Calculated properties

Formula	Symmetry	Case	Theory	Remark	Result
FeCoPdNi	Pmm2	-	EAM (force field)	-	volume 12 Å³/atom
WGa3	I4/mmm	-	MS2	doubtful: it includes the strain energy of another functional's geometry	formation energy 0.1 eV/atom
LuFe2Al10	Cmcm	-	DFT-PBE	-	net magnetic moment 0.0 μB/atom
Mg4MnO5	I4/mmm	biaxially strained by +1% in the (001) plane	rigid-ion Morse (force field)	-	energy relative to the unstrained cell 1.782 meV/atom; mean in-plane stress, positive in tension 2.852 GPa
ordered Sn0.75Ge0.25S2	-	two-dimensional structure, uniaxially strained by +1% along a shortest lattice vector	DFT-r2SCAN	-	mean electron effective mass 0.40 m_e
GaAl5P6	Pmm2	constrained to the GaAl5As6 lattice	DFT-PBEsol	-	static dielectric constant 12
ordered W0.75Mo0.25O3	Pmm2	biaxially strained by -0.8% in the (001) plane	DFT-PBE	-	energy relative to the unstrained cell 2.430 meV/atom; mean in-plane stress, positive in tension -3.191 GPa
ordered Ba0.5Sr0.5RuO3	Fm-3m	-	DFT-PBEsol	-	density of states within about 0.2 eV of the Fermi level 0.537 states/eV per atom; spin polarisation near the Fermi level 7.89 %; largest spin moment on one atom 0.831 μB
Pb2NbSnO6	P4/mmm	-	r2SCAN+rVV10	doubtful: it includes the strain energy of another functional's geometry	formation energy -1.9 eV/atom
ordered Sc0.5In0.5N	C2/m	biaxially strained by +0.5% in the (001) plane	DFT-PBEsol	-	volume 12 Å³/atom
AgInSn	Imm2	-	DFT-PBEsol	-	formation energy 0.0 eV/atom
Ta2Nb2OSe7	-	two-dimensional structure	DFT-PBEsol	-	density of states within about 0.2 eV of the Fermi level 0.456 states/eV per atom
Ca6BiSiN2	Fm-3m	-	DFT-PBEsol	-	formation energy -0.9 eV/atom
Ca2PCl	P3m1	-	GLLB-SC	doubtful	hole mass (harmonic mean over directions) 1.232 m_e
CsCl-type rubidium bromide	Pm-3m	uniaxial strain ∥ [110]: +0.75%	DFT-PBE	-	energy relative to the unstrained cell 0.088 meV/atom; uniaxial stress, positive in tension 0.103 GPa
PtAu	P4/mmm	-	RPBE	doubtful	density of states within about 0.4 eV of the Fermi level 0.817 states/eV per atom; energy relative to the R-3m order 54.23 meV/atom